Computed values

antifluorite Mg₂Ge(110) surface, 11.2 Å thick film
functional: DFT (r2SCAN)
electron affinity (EA): 3.56 eV

ordered Rb₀.₅K₂.₅As(112̄0) surface (P3m1), 11.5 Å thick film
functional: DFT (r2SCAN)
average nearest-neighbour interatomic distance: 3.335 Å
slab thickness d between the centres of the outermost atoms: 10.46 Å
minimum distance between any two atoms: 3.187 Å

In₅AlAs₂Sb₄ (P1)
functional: SOGGA
calculated HOMO-LUMO energy gap ΔE_HL: 0.000 eV

Sc₅Co₂As (Fmmm), neutral arsenic-on-cobalt antisite defect, 32 atoms per supercell
functional: hybrid DFT (HSE06)
electronic density of states near the Fermi level (within about 0.4 eV): 0.616 states/eV per atom